First-principles data

| Compound | Symmetry | Functional | Result |
|---|---|---|---|
| orthorhombic CaEuAu2Ge2 | No. 44 | r²SCAN | saturation magnetization 0.64 T; Fermi-level spin polarization 54 % |
| orthorhombic Ru5Rh3 | No. 25 | r²SCAN | formation enthalpy 0.00 eV/atom |
| hexagonal NbRhIn | No. 194 | r²SCAN | plasma frequency 4.63 eV; vF,rms 5.83 ×10⁵ m/s; ρ0λ product 14.3 ×10⁻¹⁶ Ω m²; ωp,min 3.60 eV; maximum plasma frequency 6.19 eV; figure of merit ρλ along the optimal transport axis 10.1 ×10⁻¹⁶ Ω m² |
| Sc5RhPt2 | Pbam | r²SCAN | CIELAB lightness L* 73; redness (a*) 5; b* value 6; C* 8 |
| orthorhombic VCoP | No. 62 | r²SCAN | ρλ along the worst axis 822 ×10⁻¹⁶ Ω m² |
| monoclinic InTiS2 | No. 12 | r²SCAN | CIELAB lightness L* 72; redness (a*) -1; b* value 5; C* 5 |
| LiAgMgCl4 | Imma | r²SCAN shifted to the HSE06 gap | refractive index n along [100] at λ = 589 nm 1.75; b-axis refractive index at 589 nm 1.77; real part of the refractive index for E ∥ c at 589 nm 1.77 |
| LaNb7O19 | P321 | r²SCAN shifted to the HSE06 gap | index of refraction at 589 nm for light polarized perpendicular to the c-axis 2.37; real part of the refractive index for E ∥ c at 589 nm 2.44 |